Relaxed structures from a DFT study of these cases:
- an O vacancy with added Cl near the interface of SiO2 on Si(001) (model 2)
- an O vacancy near the interface of SiO2 on Si(001) (model 2)

They can include metastable forms and reference structures, such as a clean host or a free molecule. Learned potentials proposed many of the starting structures, and made any amorphous part.

A periodic cell (ClH6O83Si167, charge +1), relaxed in r2SCAN:
257
Lattice="12.1738 0 0 0 12.1738 0 0.0833 -0.0539 29.9199" pbc="T T T"
H 12.095 8.176 0.057
Si 9.037 6.957 0.225
Si 7.001 10.753 0.54
Si 4.067 5.245 0.679
O 7.824 7.949 0.669
Si 0.918 0.411 0.806
O 8.562 5.592 0.955
H 3.506 1.227 1.131
Si 10.027 3.011 1.081
O 3.819 6.796 1.066
Si 11.137 7.758 1.095
O 2.021 11.424 1.148
Si 4.891 1.759 1.221
Si 12.164 4.097 1.218
Si 10.887 11.648 1.245
Si 7.287 8.854 1.945
O 2.957 9.102 1.896
Si 6.126 0.056 2.215
Si 8.703 4.588 2.239
Si 1.106 2.336 2.292
Si 4.708 3.756 2.376
Si 3.508 7.65 2.42
Si 9.895 1.151 2.474
Si 12.025 6.067 2.464
Si 10.968 9.663 2.461
Si 2.487 10.568 2.459
Si 6.708 4.272 3.54
Si 5.559 8.001 3.507
Si 7.907 0.666 3.636
Si 9.007 9.196 3.621
Si 4.33 11.5 3.616
Si 2.926 3.002 3.68
Si 1.763 6.676 3.708
Si 10.246 5.457 3.824
Si 0.607 10.228 3.829
Si 11.62 1.813 3.87
Si 6.102 6.129 4.898
Si 3.65 1.164 4.977
Si 7.282 2.479 4.994
Si 2.363 4.837 5.05
Si 9.612 7.355 5.04
Si 4.91 9.716 5.014
Si 8.467 11.001 5.019
Si 0.022 12.111 5.13
Si 10.946 3.655 5.157
Si 1.191 8.434 5.167
Si 4.261 5.482 6.305
Si 1.868 0.564 6.42
Si 5.458 1.833 6.352
Si 9.086 3.037 6.428
Si 7.831 6.71 6.402
Si 11.47 7.895 6.431
Si 3.073 9.098 6.399
Si 6.675 10.364 6.402
Si 10.308 11.549 6.406
Si 0.59 4.271 6.485
Si 6.068 0.013 7.739
Si 4.852 3.663 7.716
Si 3.652 7.276 7.737
Si 9.712 1.2 7.769
Si 1.221 2.398 7.771
Si 8.476 4.882 7.763
Si 12.117 6.095 7.81
Si 7.258 8.54 7.764
Si 10.91 9.737 7.781
Si 2.458 10.92 7.777
Si 7.89 0.584 9.113
Si 11.559 1.786 9.127
Si 3.034 3.044 9.114
Si 6.662 4.254 9.12
Si 10.298 5.47 9.15
Si 1.806 6.725 9.112
Si 5.439 7.921 9.12
Si 9.082 9.134 9.128
Si 0.592 10.345 9.116
Si 4.265 11.575 9.127
Si 2.407 4.886 10.448
Si 3.634 1.208 10.493
Si 7.254 2.392 10.456
Si 10.922 3.613 10.467
Si 6.079 6.113 10.465
Si 9.704 7.327 10.48
Si 1.196 8.545 10.498
Si 4.869 9.757 10.489
Si 8.508 10.956 10.505
Si 12.164 12.138 10.523
Si 9.089 2.952 11.793
Si 0.578 4.275 11.797
Si 4.246 5.484 11.795
Si 7.894 6.729 11.838
Si 3.017 9.207 11.847
Si 1.816 0.602 11.887
Si 5.449 1.798 11.86
Si 11.518 7.955 11.852
Si 6.688 10.358 11.864
Si 10.342 11.511 11.901
Si 8.457 4.808 13.055
Si 12.062 6.09 13.137
Si 3.696 7.365 13.098
Si 9.695 1.159 13.221
Si 1.211 2.479 13.168
Si 4.851 3.665 13.163
Si 7.389 8.586 13.235
Si 6.013 12.136 13.25
Si 2.445 10.966 13.336
Si 10.957 9.711 13.35
Si 1.773 6.781 14.35
Si 10.21 5.378 14.444
Si 11.56 1.856 14.489
Si 3.045 3.091 14.527
Si 6.698 4.25 14.488
Si 5.518 7.962 14.473
Si 7.853 0.506 14.576
Si 9.162 9.106 14.788
Si 0.568 10.44 14.779
Si 4.249 11.553 14.756
Si 2.473 5.055 15.707
Si 7.346 2.424 15.81
Si 6.293 6.176 15.766
Si 1.539 8.565 15.814
Si 10.899 3.625 15.869
Si 9.342 6.97 15.923
Si 12.146 0.223 16.044
Si 3.631 1.333 15.989
Si 4.919 9.61 16.05
Si 8.495 10.985 16.137
O 7.781 6.595 16.433
Si 0.501 4.706 16.977
Si 4.215 6.069 16.994
Si 10.072 0.298 17.203
Si 5.548 2.003 17.208
Si 9.227 2.522 17.216
Si 3.346 8.272 17.325
Si 1.75 1.074 17.38
Si 6.762 10.004 17.513
Si 11.078 6.421 17.551
O 5.308 3.377 18.044
H 2.131 0.003 18.332
O 6.013 0.903 18.307
O 11.609 7.803 18.252
Si 1.419 3.207 18.541
Si 4.309 4.482 18.669
O 10.746 10.175 18.697
O 8.759 2.911 18.75
O 3.074 8.61 18.899
O 2.892 3.765 18.99
Si 5.99 11.618 18.995
Cl 10.218 5.397 19.121
O 9.101 8.183 19.14
Si 10.649 8.68 19.244
Si 7.488 8.471 19.269
Si 10.681 11.684 19.289
O 6.555 7.124 19.426
O 4.506 11.368 19.599
O 12.16 12.068 19.846
O 0.579 3.087 19.906
O 4.985 5.036 20.024
O 7.025 11.569 20.229
Si 8.854 2.886 20.373
Si 3.085 8.36 20.514
H 7.303 9.185 20.546
O 9.636 11.766 20.526
Si 5.6 6.429 20.569
O 11.285 8.689 20.714
O 10.379 2.593 20.797
O 2.42 0.109 20.882
O 4.345 7.41 20.902
O 7.997 1.659 20.964
O 1.649 7.777 20.981
Si 3.708 11.304 21.004
Si 8.192 0.063 21.11
O 8.284 4.235 21.068
Si 0.839 0.078 21.222
Si 11.909 2.781 21.241
O 3.246 9.779 21.248
Si 0.175 7.917 21.658
O 11.729 6.443 21.816
O 0.342 1.444 21.911
O 6.496 6.017 21.853
O 0.607 11.037 22.226
O 4.661 11.723 22.23
O 12.018 3.916 22.348
Si 7.363 4.721 22.324
H 8.079 11.818 22.503
O 6.433 3.47 22.76
Si 11.939 5.373 22.994
O 0.18 8.682 23.088
Si 12.223 10.245 23.504
O 8.245 5.139 23.615
O 1.145 5.762 23.714
Si 4.633 -0.003 23.785
O 4.963 1.566 23.812
O 10.695 10.726 23.754
Si 6.097 2.655 24.119
O 10.776 5.468 24.093
O 3.158 11.877 24.38
O 7.396 1.902 24.746
Si 9.438 4.797 24.661
O 5.731 11.392 24.659
O 9.657 3.189 24.757
O 0.953 10.529 24.82
O 8.219 10.62 24.808
O 3.229 5.176 25.013
O 5.591 6.334 24.962
O 6.325 8.864 24.963
Si 9.741 11.092 25.013
O 9.686 0.538 25.192
O 5.5 3.719 25.169
Si 1.645 5.379 25.19
Si 8.879 1.929 25.413
Si 6.738 10.37 25.377
Si 4.731 5.081 25.525
Si 2.377 10.975 25.464
O 0.948 3.963 25.607
Si 6.027 7.586 25.889
O 3.272 9.69 25.869
O 9.163 5.429 26.122
O 1.282 6.602 26.195
O 10.348 10.195 26.208
O 2.886 2.446 26.561
O 0.423 1.544 26.821
Si 1.35 2.898 26.768
O 7.345 7.228 26.752
O 4.826 7.904 26.921
O 2.139 11.762 26.853
O 8.755 2.217 26.997
O 6.669 10.516 27.006
O 4.702 5.176 27.141
H 3.595 2.637 27.186
Si 8.241 6.01 27.312
Si 3.701 8.992 27.277
O 12.003 8.485 27.489
Si 1.078 7.417 27.584
Si 11.13 9.867 27.57
Si 0.899 0.222 27.666
O 7.274 4.799 27.806
O 2.404 8.288 27.934
O 12.021 11.188 27.877
O 5.381 2.917 28.096
O 1.111 3.683 28.147
Si 5.733 4.507 28.176
O 5.474 0.288 28.261
O 4.386 10.054 28.306
Si 5.803 10.861 28.361
O 9.266 0.15 28.483
Si 8.852 1.718 28.515
O 9.126 6.588 28.544
O 0.895 6.271 28.732
O 9.986 9.784 28.744
Si 5.834 1.668 29.037
O 1.28 0.74 29.16
O 7.43 1.815 29.273
Si 1.281 4.78 29.297
O 9.845 2.648 29.392
O 5.458 5.123 29.636
Si 9.372 11.089 29.567
O 2.848 4.708 29.763

A periodic cell (ClH6O83Si167, charge +1), relaxed in r2SCAN:
257
Lattice="12.1738 0 0 0 12.1738 0 0.0833 -0.0539 29.9199" pbc="T T T"
H 12.143 8.163 0.042
Si 9.078 6.942 0.173
Si 7.058 10.741 0.535
Si 4.127 5.236 0.619
O 7.859 7.921 0.637
Si 0.93 0.41 0.82
O 8.612 5.562 0.882
O 3.862 6.783 1.02
H 3.512 1.227 1.095
Si 10.065 3.006 1.076
Si 11.167 7.751 1.066
O 2.04 11.419 1.124
Si 4.9 1.75 1.189
Si 0.029 4.093 1.193
Si 10.914 11.646 1.264
Si 7.319 8.829 1.913
O 2.974 9.091 1.856
Si 6.141 0.049 2.189
Si 8.729 4.593 2.199
Si 1.124 2.337 2.291
Si 4.735 3.754 2.334
Si 12.047 6.064 2.438
Si 3.534 7.639 2.374
Si 10.988 9.646 2.448
Si 2.506 10.555 2.43
Si 9.908 1.153 2.47
Si 6.729 4.277 3.503
Si 5.576 7.999 3.473
Si 7.912 0.668 3.616
Si 9.021 9.186 3.599
Si 4.342 11.496 3.588
Si 2.952 3.014 3.652
Si 1.785 6.679 3.675
Si 10.259 5.465 3.793
Si 0.625 10.224 3.807
Si 11.63 1.821 3.861
Si 3.659 1.167 4.945
Si 6.11 6.129 4.867
Si 7.287 2.486 4.967
Si 2.374 4.844 5.023
Si 9.619 7.353 5.022
Si 4.918 9.712 4.987
Si 8.469 10.996 4.991
Si 10.946 3.664 5.136
Si 1.204 8.43 5.143
Si 0.025 12.11 5.106
Si 5.461 1.838 6.323
Si 4.268 5.491 6.279
Si 1.869 0.578 6.387
Si 9.084 3.047 6.404
Si 7.83 6.713 6.38
Si 11.475 7.901 6.407
Si 3.079 9.104 6.376
Si 6.677 10.366 6.378
Si 10.306 11.552 6.38
Si 0.592 4.285 6.457
Si 6.06 0.019 7.712
Si 9.701 1.206 7.739
Si 1.218 2.412 7.741
Si 4.849 3.67 7.686
Si 8.466 4.885 7.743
Si 3.65 7.282 7.715
Si 7.247 8.542 7.745
Si 2.449 10.935 7.741
Si 12.108 6.103 7.788
Si 10.903 9.742 7.757
Si 7.876 0.602 9.089
Si 11.547 1.8 9.088
Si 3.031 3.058 9.084
Si 6.647 4.263 9.1
Si 10.283 5.481 9.128
Si 1.794 6.737 9.086
Si 5.426 7.93 9.105
Si 9.07 9.145 9.105
Si 0.584 10.361 9.085
Si 4.248 11.589 9.093
Si 7.231 2.405 10.447
Si 10.899 3.618 10.437
Si 2.394 4.898 10.418
Si 6.05 6.11 10.449
Si 12.153 -0.012 10.485
Si 3.624 1.226 10.463
Si 9.682 7.338 10.462
Si 1.186 8.561 10.469
Si 4.816 9.769 10.458
Si 8.479 10.973 10.477
Si 1.815 0.603 11.846
Si 9.065 2.979 11.78
Si 0.558 4.276 11.756
Si 4.212 5.503 11.785
Si 7.861 6.75 11.818
Si 11.502 7.981 11.812
Si 2.992 9.205 11.844
Si 6.626 10.4 11.809
Si 5.422 1.814 11.858
Si 10.318 11.551 11.853
Si 1.198 2.476 13.121
Si 8.43 4.835 13.052
Si 12.077 6.112 13.077
Si 3.637 7.35 13.12
Si 9.657 1.181 13.207
Si 4.806 3.684 13.159
Si 7.276 8.626 13.167
Si 10.939 9.761 13.288
Si 2.393 10.982 13.309
Si 5.968 12.146 13.253
Si 11.55 1.867 14.445
Si 10.217 5.473 14.389
Si 1.744 6.747 14.354
Si 3 3.052 14.529
Si 6.647 4.299 14.476
Si 5.458 7.992 14.49
Si 7.807 0.539 14.581
Si 9.053 9.238 14.629
Si 0.56 10.422 14.719
Si 4.195 11.532 14.754
Si 2.465 5.018 15.725
Si 9.272 7.149 15.713
Si 7.246 2.469 15.787
Si 10.867 3.694 15.759
Si 6.272 6.22 15.777
Si 1.191 8.425 15.896
Si 12.077 0.199 16.005
Si 3.559 1.289 16.011
Si 4.828 9.605 16.106
Si 8.435 11.004 16.157
O 7.8 6.685 16.377
Si 11.277 7.771 16.846
Si 0.573 4.351 16.984
Si 4.171 6.036 17.044
Si 9.185 2.691 17.058
Si 10.006 0.392 17.175
Si 5.472 1.973 17.217
Si 3.212 8.244 17.291
Si 1.672 0.949 17.42
Si 6.724 9.971 17.542
O 10.976 8.941 17.928
O 5.173 3.303 18.101
O 5.976 0.845 18.266
Cl 11.998 6.084 18.255
H 1.988 11.963 18.297
O 8.929 3.48 18.494
Si 1.329 3.003 18.72
Si 4.186 4.414 18.738
O 10.298 0.435 18.798
O 3.039 8.535 18.898
O 2.777 3.695 19.131
Si 6.055 11.614 19.059
O 8.939 7.89 19.244
Si 7.346 8.346 19.264
O 6.412 7.006 19.401
Si 10.233 8.861 19.372
O 9.677 10.311 19.728
O 4.586 11.297 19.68
Si 8.997 3.245 20.099
O 4.878 4.942 20.098
Si 10.41 11.691 20.116
O 7.12 11.763 20.276
O 10.551 2.945 20.438
O 11.39 8.512 20.398
O 8.034 2.008 20.451
Si 3.058 8.278 20.504
H 7.125 9.114 20.512
O 11.975 11.511 20.468
Si 5.523 6.333 20.606
Si 12.14 3.011 20.726
O 2.389 0.004 20.805
O 8.447 4.475 21.003
O 4.309 7.352 20.951
O 1.647 7.63 20.957
Si 3.684 11.217 21.015
Si 7.989 0.587 21.209
O 3.171 9.705 21.236
O 9.547 0.111 21.339
Si 0.887 0.133 21.388
O 0.452 1.673 21.487
Si 0.191 8.007 21.569
O 0.217 4.231 21.747
O 6.457 5.944 21.871
O 11.601 6.689 22.053
Si 7.473 4.741 22.293
O 4.567 11.629 22.287
H 7.427 0.631 22.552
O 6.698 3.369 22.712
Si 12.051 5.371 22.842
O 0.338 9.085 22.754
O 0.856 11.677 22.851
O 8.33 5.191 23.594
Si 0.198 10.435 23.63
O 4.997 1.558 23.695
O 1.204 5.73 23.663
Si 4.641 -0.01 23.81
O 10.911 5.045 23.913
O 10.802 10.748 23.853
Si 6.154 2.616 24.054
O 3.215 11.901 24.522
Si 9.51 4.699 24.601
O 5.793 11.419 24.642
O 9.555 3.09 24.738
O 8.257 10.571 24.747
O 7.327 1.81 24.841
O 5.629 6.347 24.915
O 6.326 8.873 24.932
O 5.52 3.74 25.006
O 3.266 5.202 24.989
O 1.066 10.356 25
Si 9.76 11.05 25.057
Si 1.678 5.359 25.151
O 9.658 0.483 25.288
Si 6.775 10.366 25.348
Si 8.822 1.859 25.47
Si 4.777 5.083 25.458
O 1.023 3.926 25.57
Si 2.483 10.929 25.58
Si 6.109 7.574 25.849
O 3.451 9.681 25.922
O 9.333 5.408 26.053
O 1.282 6.581 26.151
O 10.319 10.121 26.25
O 2.971 2.432 26.555
O 7.49 7.21 26.604
Si 1.427 2.87 26.741
O 0.523 1.5 26.776
O 8.736 2.204 27.041
O 4.97 7.853 26.965
O 6.725 10.505 26.981
O 2.226 11.696 26.976
O 4.776 5.118 27.074
H 3.676 2.659 27.169
Si 8.36 5.998 27.217
Si 3.827 8.929 27.314
O 12.076 8.478 27.495
Si 1.136 7.39 27.555
Si 11.171 9.839 27.582
Si 0.943 0.2 27.683
O 7.357 4.812 27.71
O 12.035 11.187 27.843
O 2.497 8.218 27.894
O 5.511 2.894 28.049
O 1.152 3.655 28.113
Si 5.827 4.492 28.115
O 5.53 0.261 28.249
O 4.49 9.985 28.363
Si 5.883 10.838 28.359
O 9.312 0.122 28.485
Si 8.883 1.684 28.547
O 9.19 6.588 28.484
O 0.946 6.244 28.7
O 10.055 9.756 28.784
Si 5.885 1.644 29.025
O 1.256 0.757 29.174
O 7.475 1.758 29.334
Si 1.332 4.753 29.264
O 9.886 2.63 29.389
O 5.519 5.114 29.569
Si 9.425 11.071 29.582
O 2.907 4.687 29.706

A periodic cell (ClH6O83Si167, net moment 1 μB), relaxed in r2SCAN:
257
Lattice="12.1738 0 0 0 12.1738 0 0.0833 -0.0539 29.9199" pbc="T T T"
H 12.118 8.191 0.055
Si 9.066 6.959 0.204
Si 7.018 10.758 0.527
Si 4.089 5.251 0.668
O 7.847 7.943 0.653
Si 0.926 0.415 0.812
O 8.601 5.585 0.924
H 3.512 1.236 1.117
Si 10.056 3.02 1.103
O 3.829 6.8 1.054
Si 11.16 7.764 1.089
O 2.032 11.426 1.138
Si 4.896 1.767 1.22
Si 0.019 4.106 1.224
Si 10.899 11.651 1.247
Si 7.306 8.849 1.93
O 2.971 9.103 1.883
Si 6.136 0.057 2.205
Si 8.724 4.601 2.23
Si 1.125 2.338 2.296
Si 4.723 3.763 2.372
Si 3.524 7.652 2.412
Si 9.912 1.152 2.479
Si 12.046 6.076 2.465
Si 10.982 9.664 2.458
Si 2.5 10.568 2.45
Si 6.729 4.274 3.53
Si 5.577 7.998 3.495
Si 7.919 0.66 3.63
Si 9.021 9.191 3.614
Si 4.344 11.496 3.608
Si 2.946 3.003 3.68
Si 1.786 6.677 3.707
Si 10.264 5.463 3.82
Si 0.624 10.225 3.824
Si 11.639 1.811 3.873
Si 6.119 6.125 4.891
Si 3.668 1.159 4.972
Si 7.298 2.475 4.983
Si 2.38 4.835 5.049
Si 9.627 7.352 5.041
Si 4.927 9.71 5.006
Si 8.479 10.992 5.014
Si 0.038 12.106 5.128
Si 10.961 3.654 5.153
Si 1.21 8.432 5.165
Si 5.479 1.823 6.344
Si 4.282 5.471 6.303
Si 1.887 0.556 6.415
Si 9.101 3.026 6.418
Si 7.846 6.699 6.401
Si 11.491 7.884 6.429
Si 3.094 9.089 6.397
Si 6.692 10.351 6.399
Si 10.324 11.536 6.4
Si 0.607 4.264 6.483
Si 6.085 0.003 7.732
Si 4.871 3.649 7.712
Si 3.67 7.263 7.737
Si 9.727 1.188 7.761
Si 1.241 2.39 7.767
Si 8.488 4.862 7.757
Si 12.132 6.082 7.812
Si 7.268 8.524 7.765
Si 10.93 9.724 7.776
Si 2.477 10.912 7.772
Si 7.907 0.572 9.107
Si 11.578 1.765 9.115
Si 3.058 3.023 9.113
Si 6.677 4.237 9.121
Si 10.309 5.441 9.143
Si 1.826 6.703 9.114
Si 5.453 7.901 9.127
Si 9.102 9.113 9.117
Si 0.615 10.322 9.111
Si 4.286 11.562 9.119
Si 2.434 4.861 10.449
Si 3.655 1.188 10.496
Si 7.269 2.374 10.463
Si 10.941 3.585 10.461
Si 6.083 6.082 10.473
Si 9.711 7.297 10.468
Si 1.22 8.521 10.5
Si 4.867 9.743 10.483
Si 8.527 10.938 10.486
Si 12.192 12.121 10.51
Si 9.109 2.934 11.797
Si 0.604 4.232 11.788
Si 4.257 5.463 11.82
Si 7.9 6.716 11.836
Si 11.53 7.903 11.826
Si 6.699 10.347 11.83
Si 1.851 0.546 11.886
Si 5.465 1.781 11.875
Si 3.041 9.177 11.858
Si 10.365 11.489 11.873
Si 1.254 2.429 13.149
Si 8.486 4.802 13.057
Si 12.121 6.052 13.123
Si 3.683 7.328 13.132
Si 9.72 1.128 13.213
Si 4.868 3.642 13.199
Si 7.352 8.58 13.214
Si 6.03 12.101 13.242
Si 10.964 9.671 13.293
Si 2.421 10.917 13.359
Si 10.259 5.375 14.429
Si 1.796 6.744 14.371
Si 11.608 1.803 14.465
Si 6.735 4.254 14.502
Si 5.515 7.945 14.5
Si 7.869 0.482 14.571
Si 3.053 3.029 14.559
Si 9.141 9.121 14.704
Si 0.572 10.265 14.741
Si 4.273 11.485 14.744
Si 2.492 5.003 15.71
Si 7.406 2.42 15.797
Si 10.973 3.604 15.821
Si 6.36 6.185 15.794
Si 9.418 7.05 15.849
Si 12.105 0.06 15.938
Si 3.688 1.253 15.996
Si 1.13 8.295 16.023
Si 4.84 9.545 16.109
Si 8.476 10.945 16.135
O 7.88 6.615 16.423
Si 0.465 4.8 16.954
Si 4.228 6.036 17.004
Si 11.543 6.989 17.105
Si 10.086 0.235 17.2
Si 1.824 0.551 17.211
Si 5.624 1.966 17.199
Si 9.334 2.552 17.165
Si 3.199 8.218 17.329
Si 6.732 9.926 17.525
H 2.188 11.512 17.997
O 5.423 3.317 18.09
O 6.186 0.844 18.228
O 9.069 3.276 18.635
Si 4.321 4.376 18.619
O 2.941 3.48 18.734
O 11.351 7.439 18.678
O 10.461 9.943 18.751
Si 1.403 3.995 18.909
O 2.992 8.557 18.933
Si 6.043 11.601 18.985
Si 7.285 8.38 19.343
Si 10.631 11.487 19.252
O 8.871 7.959 19.418
O 6.313 7.058 19.458
Si 10.403 8.49 19.456
O 4.527 11.507 19.554
O 0.554 2.957 19.801
O 12.142 11.746 19.81
Cl 1.662 5.683 20.018
O 4.821 4.931 20.058
Si 8.909 3.07 20.236
O 7.029 11.577 20.273
O 8.021 1.766 20.539
O 9.642 11.809 20.502
Si 5.394 6.341 20.615
Si 3.012 8.406 20.555
H 6.994 9.147 20.572
O 2.366 0.064 20.796
O 10.356 2.786 20.884
O 11.047 8.733 20.913
Si 3.725 11.365 20.946
Si 8.21 0.225 20.993
O 8.235 4.352 20.964
O 4.146 7.315 20.997
O 1.519 8.146 21.14
Si 0.794 -0.035 21.154
Si 11.925 2.77 21.197
O 3.436 9.809 21.212
O 0.226 1.345 21.777
Si 12.213 8.023 21.787
O 6.331 5.936 21.882
O 11.708 6.494 21.876
O 4.613 11.868 22.193
O 12.224 3.916 22.275
Si 7.344 4.726 22.279
O 0.659 11.004 22.276
H 8.118 0.086 22.447
O 6.568 3.378 22.753
Si 11.999 5.351 22.964
O 12.189 8.719 23.255
O 8.261 5.197 23.536
Si 12.198 10.307 23.573
O 1.167 5.798 23.72
Si 4.602 0.055 23.763
O 10.702 10.891 23.777
O 4.926 1.625 23.853
O 10.816 5.343 24.047
Si 6.115 2.659 24.132
O 3.142 11.912 24.38
Si 9.419 4.809 24.607
O 5.71 11.418 24.6
O 9.556 3.197 24.744
O 7.338 1.858 24.844
O 8.21 10.687 24.776
O 6.335 8.91 24.949
O 0.939 10.584 24.884
O 3.256 5.214 25.008
O 5.611 6.393 24.961
Si 9.725 11.149 25.039
O 5.551 3.796 25.118
Si 1.672 5.408 25.189
O 9.667 0.577 25.306
Si 6.728 10.426 25.34
Si 8.832 1.952 25.473
Si 4.76 5.131 25.512
Si 2.385 11.014 25.483
O 0.986 3.984 25.599
Si 6.048 7.641 25.888
O 3.283 9.725 25.869
O 9.161 5.49 26.055
O 1.306 6.623 26.202
O 10.327 10.188 26.192
O 2.919 2.482 26.579
O 7.368 7.286 26.748
O 0.455 1.568 26.81
Si 1.377 2.925 26.769
O 4.848 7.949 26.925
O 2.177 11.795 26.882
O 8.746 2.291 27.048
O 6.661 10.572 26.971
O 4.728 5.199 27.129
H 3.623 2.674 27.208
Si 8.266 6.054 27.277
Si 3.715 9.03 27.278
O 12.017 8.507 27.482
Si 11.135 9.885 27.549
Si 1.096 7.442 27.587
Si 0.911 0.246 27.664
O 7.299 4.845 27.776
O 12.022 11.215 27.832
O 2.42 8.32 27.934
O 5.43 2.944 28.086
O 1.111 3.711 28.14
Si 5.766 4.537 28.163
O 5.504 0.325 28.26
O 4.399 10.096 28.303
Si 5.821 10.896 28.348
O 9.27 0.178 28.486
Si 8.864 1.748 28.549
O 9.161 6.605 28.516
O 0.921 6.295 28.736
O 10.001 9.809 28.731
Si 5.857 1.699 29.048
O 1.268 0.755 29.164
O 7.449 1.842 29.32
Si 1.3 4.798 29.298
O 9.877 2.662 29.412
O 5.484 5.142 29.625
Si 9.385 11.108 29.564
O 2.875 4.713 29.739
